Computed values

Compound & System & Method & Remark & Initial-state Bader charge of Mo (no core hole) [e] & net Bader charge of the core-ionized molybdenum atom, core-hole charge included [e] & Full span of initial-state Mo 3d5/2 XPS shifts within the set of like atoms (highest − lowest) [eV] \\
\hline
Mo(110) (clean surface) & surface Mo atom (bonded to H and 10 Mo, and to C of the adsorbate; level with the adsorbate-free surface's top heavy atom; one of 2 alike) beside reacted EtI (split into C2H5 (on Mo) and I (on Mo)), coverage 0.89 per nm² & r2SCAN on r2SCAN+rVV10 geometries & other products may be lower & 0.15 & -0.30 & 0.11 \\